Th₃AsN₃ [R3m], carbon incorporated on the nitrogen sublattice | the study of a defect (r²SCAN+rVV10, against HSE06's band edges) | defect's formation energy in mid-gap, under the growth that favours it 0.35 eV
Pd₅La [P6/mmm], (30-31) facet | r²SCAN | work function 4.1 eV